- β-Si3N4(10-10) functionalized with NH2 at 4.5/nm² and NH at 4.5/nm², band of the Si-N stretch of NH2 bonded to Hf and Si (mixed with the wag of NH2 bonded to Si; 2 modes per cell) at the reacting site after the step N-H* + Hf(NMe2)4 → N-Hf(NMe2)3* + HNMe2, slab model with a cell area of 1.3 nm²: PBEsol (remark: such values missed their lab check in r2SCAN+rVV10; the product may have lower forms) intensity-weighted harmonic frequency ΣI_iω_i/ΣI_i 745 1/cm
- diamond cubic silicon, complex formed by the F interstitial and a substitutional Pt impurity, total magnetic moment 0 μB for q = +1 and 1 μB for q = 0, metastable configuration at q = 0: HSE06 (remark: it has rearranged away from the named sites) (+/0) donor level above the valence band 0.87 eV, (+/0) donor level below the conduction band 0.27 eV
- Cl-covered GaN(0001), θ = 0.75 per top Ga atom, one impact of a neutral 5 eV H atom, normally incident, aim offset 0.1 Å from the highest Ga atom, line passing Cl (1.8 Å above the top) at 1.78 Å and Cl (1.8 Å above the top) at 1.85 Å, slab 0 K, at peak projectile force: PBEsol on r²SCAN geometries (remark: not checked against measurements; one trajectory, not a mean) potential energy referenced to the undisturbed surface and a distant projectile 4.42 eV
- AlH(CH3)2 on Al/Ir-terminated IrAl(110) with 2.9 preadsorbed PF3 per nm², periodic surface cell of 1.02 square nanometres: optB88-vdW//rev-vdW-DF2 (remark: the same calculation in rev-vdW-DF2 missed its lab check on clean surfaces; a bond is so stretched that an adsorbate may be little more than its pieces) ΔE_ads (negative for stable adsorption) -2.63 eV
- polar Pca2₁ phase of ZrO2 with 6.25 cat.% Ba and compensating vacancies on 3.12% of O sites, Zr30Ba2O62 SQS (one configuration), (001) film strained biaxially by 0%, collective polarization reversal, o-t-o path: r²SCAN+rVV10 (remark: not checked against measurements; the tetragonal structure is distorted; the reversed state isn't stable) barrier to reach the tetragonal phase 39.9 meV per formula unit
- GaEt3 adsorbed on fluorinated rutile SnO2(110), with 4.7 terminal F and 4.7 bridging F per nm², coverage 0.78 per nm², reacted: split into GaC4H10 (on F) and C2H5 (on F), 1 Ga-C bond opened: RPBE-D3//r²SCAN+rVV10 (remark: not checked against measurements; electrons probably enter the slab's conduction band, so it's sensitive to the cell and method; depends on the slab's thickness; other products may be lower) reaction energy for chemisorption from the gas, with reaction at the surface (negative = exothermic) -2.87 eV
- amorphous InGaZnO4 with a surface OH density of 6.9 nm⁻², gain peak (mostly the O-H stretch of OH bonded to Ga) in the infrared difference spectrum (after less before, reacting groups only, field normal to the surface, 20 cm-1 line width) of the step O-GaMe2* + H2O → O-GaMe(OH)* + CH4 (earlier: GaMe3 binds at O-H and loses Me as CH4), slab model with a cell area of 1.2 nm²: r²SCAN+rVV10 (remark: not checked against measurements; one small patch, and a learned potential made the glass; the product may have lower forms) per-cell gain in infrared absorption intensity, given as that of one equally tall line 8.0 km/mol
- zinc-blende GaP in F-43m, interstitial B, in the lowest form on its migration path: r2SCAN (remark: a rival form or path lies close; not checked against measurements) relaxation volume for q = -1, E_F at the VBM 10.8 Å^3, relaxation volume for q = -1, E_F at the CBM 13.8 Å^3
- amorphous Ga-Zn mixed oxide with a molar Ga-to-Zn ratio of 1:2, Zn atom (bonded to 4 O; 3.51 Å from the defect) at an O vacancy holding one H (charge +1; as H on metal; the missing O was bonded to 1 Ga and 3 Zn; nearest metals Ga at 1.8 Å, Zn at 2.0 Å, Zn at 2.3 Å, Zn at 3.1 Å and Ga at 3.4 Å): LAK on r²SCAN geometries (remark: such values missed their lab check; a learned potential made the glass; includes a lasting rearrangement of the glass) ⁶⁷Zn NQCC (C_Q) -27.2 MHz
- dissociation of adsorbed Si2Cl6 into adsorbed SiCl2SiCl3 and Cl on the F-covered, Si-terminated Mo3Si(110) surface (14.8 F nm⁻²), periodic surface cell of 1.35 square nanometres: harmonic transition-state theory on RPBE//rev-vdW-DF2 (remark: the surface itself rearranges; the layer rearranges into a lower form than its reference; the layer has a lower arrangement that the search missed; counts from the reactant's rearranged layer; the top may be too high, as its layer is in a higher form than the reactant's; may include a further rebuilding of the surface; a lower path may have been missed; may be too fast, as any rise to the separated fragments isn't counted; the reactant is unbound in this method, so this means little) log10 of the forward rate coefficient in s⁻¹ at 200 °C -31.9, log10 of the forward rate coefficient in s⁻¹ at 300 °C -24.3, log10 of the forward rate coefficient in s⁻¹ at 400 °C -19.0
- cubic boron arsenide, Re substitutional on B: HSE06 (remark: a charge may not be stable) q_max (stable charge states) 0.00 e, lower end of the stable charge-state range -1 e
- hydroxyl-covered monoclinic HfO2(001) with a bridging OH density of 7.6 × 10¹⁴ cm⁻², adsorbed product of the step O-H* + (O)2Hf(NMe2)2* → (O)3Hf(NMe2)* + HNMe2 (earlier: Hf(NMe2)4 binds at O-H and loses NMe2 as HNMe2, then the grafted group loses NMe2 as HNMe2 to another O-H), at a coverage of 0.95/nm²: r²SCAN on r²SCAN+rVV10 geometries (remark: the product may have lower forms) adsorbate-induced vacuum level shift relative to the adsorbate-free surface 0.06 eV
- P-doped γ-InSe (space group R3m), 3.12% P on the Se sublattice, 5.3×10²⁰ cm⁻³, bulk layered host, neutral dopants in periodic supercell geometry at the site neighboring 3 In (bottom half of the layer in z), lattice held at undoped r2SCAN+rVV10 values, site sym. 3m, w/o SOC: r²SCAN on r²SCAN+rVV10 geometries (remark: the same calculation in HSE06 missed its lab check; another form is close in energy, and other methods may prefer it) optical bandgap increase with E_F lowered rigidly in the undoped host bands to give the same hole count 0.611 eV, rigid-band optical mass of the undoped host at the same hole density 0.548 m_e, unscreened plasma energy of the undoped host in the rigid-band approximation at the same hole concentration 1.16 eV
- Q³ α-cristobalite SiO2(101) surface (4.9 SiOH nm⁻²), band of the Si-O stretch of OH bonded to Hf and Si (one mode per cell) at the reacting site after the step O-HfCl3* + MeNH2 → O-HfCl2(NHMe)* + HCl (earlier: HfCl4 binds at O-H and loses Cl as HCl), slab model with a cell area of 1.6 nm²: r²SCAN+rVV10 (remark: the product may have lower forms) average length of the bonds undergoing the stretching vibration 1.672 Å, Cartesian interatomic force constant along the bond 19.2 eV/Å²
- reaction Ni(CO)4* → Ni(CO)3* + CO* on Al/Ni-terminated NiAl(110) precovered with 2.1 C2H5 per nm², periodic surface cell of 0.94 square nanometres: RPBE//rev-vdW-DF2 (remark: the clean surface was searched harder than the layer; no saddle was found on the path; the clean surface's value is doubtful; the top lies below the separated reactants or products) shift in the gas-referenced energy maximum of the proposed path relative to the clean surface 0.48 eV
- a single In adatom at a close-packed step of Pt(100): r²SCAN+rVV10 (remark: this method missed its lab check on metal adatoms; the program warned about an electronic state) adsorption energy of the adatom attached to the step from the lower terrace, free-atom reference (negative = bound) -4.966 eV